[r2SCAN meta-GGA] Al2 As4 Ga3 P1 (0 1 0) (space group Cm, no. 8), 4.0 Å film: electron affinity (EA) = 3.6 eV
[r2SCAN meta-GGA] Cu1 In3 La1 (space group Fmm2, no. 42): ΘD (elastic) = 233.9 K
[r2SCAN meta-GGA] Al9 Ca1 Sr4 (space group R-3m, no. 166): ΔEf = -0.3 eV per atom
[LAK] Al3 In3 N8 Y2 (space group P-4, no. 81), neutral Y vacancy (site 2 of 2), 32-atom cell: total spin magnetic moment of the cell = 3 Bohr magnetons, largest on-site spin moment = 0.517 Bohr magnetons
[HSE03] Cr1 Mo4 V8 (1 1 0) (space group C2/m, no. 12), 7.6 Å film (remark: doubtful: it includes the strain energy of another functional's geometry): surface energy per unit area = 3.2 J m⁻²
[vdW-DF-cx] Nb2 Ta1 W3 (1 1 0) (space group P4/mmm, no. 123), 9.1 Å film (remark: doubtful: it includes the strain energy of another functional's geometry): surface energy per unit area = 3.2 J m⁻²
[BEEF-vdW] Ca1 Ga4 Ni1 (0 0 1) (space group Pmma, no. 51), 6.8 Å film (remark: doubtful): work function Φ = 3.6 eV
[r2SCAN meta-GGA] ScInO3 (space group R-3): ΔEf = -2.8 eV per atom
[GGA-PBEsol] pyrite-type GeN2 (space group Pa-3, no. 205), Au substitutional on Ge, 1 in 8 (remark: doubtful): total spin magnetic moment of the cell = 0.335 Bohr magnetons, largest on-site spin moment = 0.115 Bohr magnetons
[optB88-vdW+U] B2 RuAl, Gd substitutional on Ru, 25% Gd: DOS within ~0.4 eV of EF = 0.519 states/eV per atom, spin polarization near EF = 2.49 %, total spin magnetic moment of the cell = 7.425 Bohr magnetons, largest on-site spin moment = 6.961 Bohr magnetons
[B3PW91] Cd1 Mg3 O6 Sn2 (space group Pm, no. 6): theoretical largest energy gap near the Fermi level = 2.599 eV, theoretical HOMO-LUMO gap = 2.599 eV
[GGA-PBEsol] TiHf2NbO8 (space group Cmmm), (100) surface, 10.1 Å film: net spin moment = 0.1 μB/atom
[r2SCAN meta-GGA] Na1 O4 Re1 (space group I4_1/a, no. 88): lattice parameter a = 5.335 Å, lattice parameter c = 11.58 Å, ρ_calc = 5.506 g cm⁻³, average distance from each atom to its closest neighbor = 1.870 Å, separation of the closest pair of atoms = 1.745 Å [measured: a = 5.36, c = 11.72 Å (scheelite type), density 5.39 g/cm³]
[GGA-PBEsol] rocksalt CrN (space group Fm-3m, no. 225), Si substitutional on Cr, 1 in 16 (remark: not the ground state; doubtful): total spin magnetic moment of the cell = 29.19 Bohr magnetons
[r2SCAN meta-GGA] Cr3 V1 (space group P4/mmm, no. 123), Mo substitutional on vanadium, 1 in 8: DOS within ~0.4 eV of EF = 0.569 states/eV per atom
[HSEsol] Br4 Mo1 (space group C2/m, no. 12), Se substitutional on Br (site 1 of 3), 1 in 24: theoretical largest energy gap near the Fermi level = 0.593 eV, theoretical HOMO-LUMO gap = 0.593 eV, total spin magnetic moment of the cell = 5 Bohr magnetons, largest on-site spin moment = 1.057 Bohr magnetons
[r2SCAN meta-GGA] Cl1 H2 Y1 (11-20) (space group P6/mmm, no. 191), 11.4 Å film: extent of the slab's atomic coordinates along the surface normal = 10.33 Å, separation of the closest pair of atoms = 2.065 Å
[GGA-PBEsol] Y4O (space group Pm-3m), Cl substituting for O, 1 in 8: ΔE_sub = 2.6 eV
[r2SCAN+D3(BJ)+SOC] Sb1 Te2 Ti2 (space group R-3m, no. 166), neutral interstitial Te, 35-atom cell, from the pure elements (remark: doubtful: it includes the strain energy of another functional's geometry): ΔEf = 2.0 eV
[GGA-PBEsol] Au1 C2 Na1 (space group P4/mmm, no. 123): arithmetic mean of the Voigt and Reuss shear moduli = 25.63 GPa, polycrystalline Young's modulus (Hill) = 66.00 GPa, elastic tensor component C11 = 39.14 GPa, elastic tensor component C12 = 14.72 GPa, elastic tensor component C13 = 4.68 GPa, elastic tensor component C33 = 571.0 GPa
[GGA-PBEsol] Co3 Fe2 Mn1 (1 0 0) (space group Cmmm, no. 65), 8.3 Å film: net spin moment = 2.2 μB/atom
[HISS+SOC] Al2 Te5 (space group C2/m, no. 12), 2D form, 1 layer: theoretical Eg (direct) = 2.121 eV
[r2SCAN+D3(BJ)+SOC] As3 Ga4 In4 Sb5 (space group P1, no. 1), Se substitutional on As (site 2 of 2), 1 in 6 (remark: doubtful): ΔE_sub = -0.1 eV
[GGA-PBEsol] Fe5 Mn3 (space group Pmm2, no. 25) (remark: doubtful): aggregate shear-wave velocity VS = 4.494 km/s, ΘD (elastic) = 687.8 K
[SOGGA] Ga1 Ge1 Sn1 Y2 (space group P2_1/m, no. 11), neutral Ga vacancy, 30-atom cell: DOS within ~0.4 eV of EF = 0.545 states/eV per atom
[PET-OMAD-S (machine-learned potential)] Cd1 Hg2 Se5 Zn2 (space group Imm2, no. 44): arithmetic mean of the Voigt and Reuss shear moduli = 18.71 GPa, polycrystalline Young's modulus (Hill) = 50.42 GPa, polycrystalline Poisson's ratio ν (Hill average) = 0.347, vL (polycrystal) = 3.468 km/s, aggregate shear-wave velocity VS = 1.677 km/s, ΘD (elastic) = 189.6 K
[DD-RSH-CAM] As2 Fr2 Ge1 (space group C2/c, no. 15), neutral Ge antisite on the As site, 30-atom cell: theoretical largest energy gap near the Fermi level = 1.250 eV, theoretical HOMO-LUMO gap = 1.250 eV, total spin magnetic moment of the cell = 1 Bohr magnetons, largest on-site spin moment = 0.294 Bohr magnetons
[DFT-LDA] Al3 Ga1 In2 Sb6 (space group Pm, no. 6), Si substitutional on Sb (site 4 of 6), 1 in 24 (remark: doubtful: it includes the strain energy of another functional's geometry): ΔE_sub = 0.9 eV
[r2SCAN meta-GGA] Mg2Sc2Ag3 (space group R-3m): average volume per atom = 21 Å³/atom
[HSE06 hybrid DFT] Al9 Cu1 Mo1 W1 (space group P312, no. 149), Ga substitutional on Al (site 4 of 4), 1 in 27: ΔE_sub = 0.3 eV
[PET-MAD-S 1.6 (machine-learned potential)] As3 Bi6 Sb1 Se4 (space group P1, no. 1): ΔEf = -0.1 eV per atom
[SCAN+rVV10] Fe3 Nb3 O11 S1 (space group P1, no. 1), far pair (remark: not the ground state; doubtful: the run may have ended in a false, metastable or unconverged electronic or spin state): total spin magnetic moment of the cell = 28 Bohr magnetons